{"formula": "ZrAg", "sg": "P4/nmm, #129", "case": "in the unit cell of TiAg", "xc": "GGA-PBEsol", "resistivity times mean free path, ρλ (in the basal plane) [10⁻¹⁶ Ω m²]": 10.87, "resistivity times mean free path, ρλ (along c) [10⁻¹⁶ Ω m²]": 16.06}
{"formula": "β-cobalt aluminide", "case": "+0.75% biaxial strain parallel to (111)", "xc": "BLYP", "resistivity times mean free path, ρλ (in the basal plane) [10⁻¹⁶ Ω m²]": 17.09, "resistivity times mean free path, ρλ (along c) [10⁻¹⁶ Ω m²]": 17.27, "energy relative to the unstrained cell [meV/atom]": 1.422, "mean in-plane stress, positive in tension [GPa]": 2.610}
{"formula": "PtCuAl", "sg": "P3m1, #156", "xc": "LDA", "resistivity times mean free path, ρλ (in the basal plane) [10⁻¹⁶ Ω m²]": 8.281, "resistivity times mean free path, ρλ (along c) [10⁻¹⁶ Ω m²]": 7.558}
{"formula": "β-tin", "sg": "I4_1/amd, #141", "case": "at a pressure of 1 GPa", "xc": "GGA-PBEsol", "resistivity times mean free path, ρλ (in the basal plane) [10⁻¹⁶ Ω m²]": 7.740, "resistivity times mean free path, ρλ (along c) [10⁻¹⁶ Ω m²]": 9.107}
{"formula": "α-yttrium dicarbide", "case": "at a pressure of 3 GPa", "xc": "r²SCAN", "resistivity times mean free path, ρλ (in the basal plane) [10⁻¹⁶ Ω m²]": 12.17, "resistivity times mean free path, ρλ (along c) [10⁻¹⁶ Ω m²]": 7.938}
{"formula": "NbRh", "sg": "P4/mmm", "xc": "optB88-vdW", "resistivity times mean free path, ρλ (in the basal plane) [10⁻¹⁶ Ω m²]": 5.806, "resistivity times mean free path, ρλ (along c) [10⁻¹⁶ Ω m²]": 5.703}
{"formula": "W", "sg": "Im-3m", "case": "+2% biaxial strain in the (111) plane", "xc": "GGA-PBE", "resistivity times mean free path, ρλ (in the basal plane) [10⁻¹⁶ Ω m²]": 8.485, "resistivity times mean free path, ρλ (along c) [10⁻¹⁶ Ω m²]": 8.255}
{"formula": "TiTaCu2", "sg": "P-6m2, #187", "xc": "r²SCAN", "resistivity times mean free path, ρλ (in the basal plane) [10⁻¹⁶ Ω m²]": 9.605, "resistivity times mean free path, ρλ (along c) [10⁻¹⁶ Ω m²]": 8.634}
{"formula": "yttrium disilicide", "sg": "I4/mmm, #139", "xc": "r²SCAN", "resistivity times mean free path, ρλ (in the basal plane) [10⁻¹⁶ Ω m²]": 17.14, "resistivity times mean free path, ρλ (along c) [10⁻¹⁶ Ω m²]": 12.76}
{"formula": "hcp magnesium metal", "xc": "GGA-PBE", "resistivity times mean free path, ρλ (in the basal plane) [10⁻¹⁶ Ω m²]": 9.872, "resistivity times mean free path, ρλ (along c) [10⁻¹⁶ Ω m²]": 9.025, "Poisson's ratio (Hill average)": 0.248, "longitudinal speed of sound in a polycrystal [km/s]": 5.916, "transverse speed of sound in a polycrystal [km/s]": 3.424, "elastic Debye temperature [K]": 398.6, "experiment": "Poisson's ratio 0.277 (hcp (A3)), longitudinal speed of sound 5770 m/s (mean value), transverse speed of sound 3050 m/s, or 3.05 km/s (mean value), Debye temperature 400 K (low-temperature value)"}
{"formula": "AlB2-type scandium diboride", "xc": "r²SCAN", "resistivity times mean free path, ρλ (in the basal plane) [10⁻¹⁶ Ω m²]": 9.985, "resistivity times mean free path, ρλ (along c) [10⁻¹⁶ Ω m²]": 11.97}
{"formula": "WMo2", "sg": "I4/mmm", "xc": "r²SCAN", "resistivity times mean free path, ρλ (in the basal plane) [10⁻¹⁶ Ω m²]": 7.331, "resistivity times mean free path, ρλ (along c) [10⁻¹⁶ Ω m²]": 6.709}
{"formula": "platinum", "sg": "Fm-3m, #225", "case": "(001) in-plane biaxial strain of +3%, no out-of-plane cell relaxation", "xc": "GGA-PBEsol", "resistivity times mean free path, ρλ (in the basal plane) [10⁻¹⁶ Ω m²]": 3.682, "resistivity times mean free path, ρλ (along c) [10⁻¹⁶ Ω m²]": 3.585, "energy relative to the unstrained cell [meV/atom]": 46.28, "mean in-plane stress, positive in tension [GPa]": 15.08}
{"formula": "ZrC2", "sg": "P6/mmm, #191", "case": "in the unit cell of ZrB2", "xc": "GGA-PBEsol", "resistivity times mean free path, ρλ (in the basal plane) [10⁻¹⁶ Ω m²]": 6.546, "resistivity times mean free path, ρλ (along c) [10⁻¹⁶ Ω m²]": 8.552}
{"formula": "anti-NiAs-type niobium mononitride", "xc": "GGA-PBEsol", "resistivity times mean free path, ρλ (in the basal plane) [10⁻¹⁶ Ω m²]": 24.02, "resistivity times mean free path, ρλ (along c) [10⁻¹⁶ Ω m²]": 16.23}
{"formula": "niobium metal", "sg": "Im-3m, #229", "case": "(001) in-plane biaxial strain of +1.5%, no out-of-plane cell relaxation", "xc": "GGA-PBE", "resistivity times mean free path, ρλ (in the basal plane) [10⁻¹⁶ Ω m²]": 3.953, "resistivity times mean free path, ρλ (along c) [10⁻¹⁶ Ω m²]": 3.884}